CsKPdH4 (space group I-4m2), (100) surface, 12.1 Å film by PET-MAD-S 1.6 (machine-learned potential) -> surface energy 0.17 J/m2
Nb2B3 (space group Cmcm), (001) surface, 7.8 Å film by PET-OMat-S (machine-learned potential) -> surface energy 3.08 J/m2
tetragonal CuFe₂Zr₃(110) slab (space group P4/mmm), 8.8 Å film by DFT-r2SCAN -> surface energy 1.87 J/m2
trigonal Cu₂Pt(10-10) slab (space group P-3m1), 6.9 Å film by TM (remark: doubtful: it includes the strain energy of another functional's geometry) -> surface energy 2.29 J/m2
Mn2Sn3O8 (space group C2/m), (100) surface, 10.0 Å film by DFT-r2SCAN -> surface energy 0.50 J/m2
monoclinic BiIn₄(010) slab (space group C2/m), 9.4 Å film by DFT-PBEsol -> surface energy 0.44 J/m2
hexagonal Co₆Ge₆Ta(10-11) slab (space group P6/mmm), 3.7 Å film by PET-OMat-S (machine-learned potential) -> surface energy 1.28 J/m2
orthorhombic Co₄NiPd(010) slab (space group Amm2), 5.1 Å film by DFT-HSE06 (remark: doubtful: it includes the strain energy of another functional's geometry) -> surface energy 1.34 J/m2